First-principles data

We ran DFT (r2SCAN) on Mg at the Σ7 (321)[-111] symmetric tilt grain boundary in fcc Rh (substituting for Rh, 3.7 solute atoms per nm²) (remark: the solute changed the boundary's structure) and found that its shortest Mg-Rh distance is 2.64 Å, its Bader charge of the Mg solute is 1.62 e and its expansion normal to the boundary, relative to the clean one is 0.10 Å.